Simulation summary

cyclo[C(CH2CH3)(Si)CHCHCHCH] adsorbed on Si-terminated IrSi(011) (axes b < a < c) was studied in rev-vdW-DF2, where its total net Bader charge summed over the adsorbate atoms equals -0.34 e, its adsorption-induced work function change at a coverage of one adsorbate per 1.57 nm² equals -0.43 eV and its maximum harmonic vibrational wavenumber of the adsorbate equals 3103 cm^-1.